DFT results

compound; symmetry; case; experiment; theory; result
zinc-blende CuCl; F-43m; -; band gap 3.43 eV (zincblende, direct, Gamma6-Gamma7); HSE03; calculated energy band gap 2.08 eV
orthorhombic tungsten molybdenum silicide W₂MoSi₆; C222; (001) surface, 13.2 Å thick layer; -; DFT (PBEsol); surface energy γ 2.26 J/m²
tetragonal Si₃C; P4̄m2; -; -; DFT (PBEsol); calculated energy band gap 0.00 eV
orthorhombic VW₂Ge₂Si₄; Fmmm; (010) surface, 8.0 Å thick layer; -; DFT (PBE); "avg. NN distance rNN 2.543 angstrom; distance between the top and bottom atomic planes of the slab 7.083 angstrom; minimum nearest-neighbour distance 2.467 angstrom"
tetragonal lanthanum palladium antimonide LaPd₂Sb₂; P4/nmm; -; -; DFT-LDA; volume 21.9 Å³/atom
NiBr2; -; sheet; -; DFT (r2SCAN); largest single-site spin moment (m_max) 1.543 μ_B
Sc3InN4; Fmmm; neutral In vacancy, 32-atom cell; -; DFT (PBE); "calculated max. energy gap near EF 0.793 eV; calculated energy separation between the highest filled and lowest empty states 0.000 eV"
rhombohedral indium gallium aluminum oxide InGaAl₂O₆; R3; -; -; SevenNet-l3i5+D3(BJ) (machine-learned potential); "polycrystalline shear wave velocity 4.282 km/s; elastic-constant Debye temperature TD 663.2 K"